Computed values

Crystal	Symmetry	System	Method	Remark	Result
CdSc2Se4	Fd-3m	self-trapped electron	r2SCAN+rVV10	no self-trapped carrier was found	trapping energy E<sub>trap</sub> 0.00 eV
tetragonal double perovskite WCdSr2O6	I4/m, no. 87	(001)-oriented surface, CdWO4 termination above O, from the bulk band edges	DFT (r2SCAN)	-	conduction band minimum below the vacuum level 2.38 eV
AlTaO<sub>4</sub>	I4<sub>1</sub>md	N at the O position, 8b site (0, 0.19, 0.76)	r2SCAN with HSE06 band edges	further charges may be stable	ε(0/-) − E<sub>v</sub> 1.62 eV; E<sub>c</sub> − ε(0/-) 2.65 eV
La<sub>3</sub>BeAlS<sub>7</sub>	P6<sub>3</sub>	Be-on-Al antisite	hybrid DFT (HSE06)	-	ε(+/-) − E<sub>v</sub> 0.30 eV; E<sub>c</sub> − ε(+/-) 2.71 eV
TmAgSi	P-62m	(10-10) surface, ending in half a plane of Ag over TmAgSi	DFT (r2SCAN)	-	WF 3.85 eV
cuspidine (Ca<sub>4</sub>Si<sub>2</sub>O<sub>7</sub>F<sub>2</sub>)	-	Al at the Si position, Wyck. 4e, frac. coords [0.23, 0.19, 0.63]	DD-RSH-CAM	-	ε(0/-) − E<sub>v</sub> 2.98 eV; E<sub>c</sub> − ε(0/-) 5.94 eV
(100)-oriented RbSm<sub>3</sub>F<sub>10</sub> surface	Fm-3m	outermost layer Sm, subsurface a half layer of Rb and 4 F	DFT (r2SCAN)	-	surface formation energy 0.70 J/m²
(110)-oriented rock-salt HfN surface	-	outermost layer a half layer of HfN, subsurface HfN	DFT (r2SCAN)	-	change in distance of the outermost Hf atoms from the slab midplane on relaxation -0.21 Å; change in distance of the outermost N atoms from the slab midplane on relaxation -0.08 Å
W<sub>3</sub>Te<sub>2</sub>Se<sub>4</sub>	P-6m2	N at the Te position, defect formation energy minimized over growth conditions	r2SCAN+rVV10 with HSE06 band edges	-	formation energy at the VBM for charge state 0 0.85 eV; formation energy at the VBM for charge state -1 1.56 eV
BaSrCa2Se4	P2/m	(10-1) surface, ending in Se over SrCa, from the bulk band edges	r2SCAN+rVV10	-	E<sub>vac</sub> − E<sub>VBM</sub> 4.98 eV
AlAs	-	Ar migration by the interstitial mechanism, zinc-blende, charge 0	RPA+ on HSE06's orbitals	-	3D migration barrier 1.21 eV
Ca0.7Sr0.3Ni4O8	R-3m	random alloy	r2SCAN+U	-	heat of mixing 3.2 meV per atom; alloy interaction parameter 0.197 eV per shared site; net spin magnetization 0.00 μ_B/atom; crystal density 4.37 g/cc; excess volume relative to Vegard's law 0.1 %